Simulation summary

S impurity at the (10-11) symmetric tilt boundary with [1-210] tilt axis in hexagonal close-packed Ru (one solute atom per 0.66 nm²) was studied in DFT-r2SCAN (remark: not checked against measurements), where its free-surface segregation energy from a substitutional site in bulk Ru (negative if bound) (solute at its most stable site on either fracture surface) equals -5.23 eV.